Computed values

* chalcopyrite CuAlTe2(110)/cubic CdS(110) heterointerface: r2SCAN+rVV10 (remark: this method missed its lab check) conduction band offset E_c(CuAlTe2) − E_c(CdS) 1.69 eV
* cubic InAs(110)/chalcopyrite CuAlTe2(110) heterointerface: r2SCAN+rVV10 with HSE06 band edges (remark: this method missed its lab check) conduction band offset E_c(InAs) − E_c(CuAlTe2) -1.73 eV
* F-43m AlP(110) on F-43m ZnS(110): r2SCAN+rVV10 with HSE06 band edges (remark: this method missed its lab check) conduction band offset E_c(AlP) − E_c(ZnS) -0.41 eV
* rock-salt MgO(100)/TiO2(100) [P4_2/mnm] heterointerface: r2SCAN+rVV10 with HSE06 band edges (remark: this method missed its lab check) conduction band offset E_c(MgO) − E_c(TiO2) 2.77 eV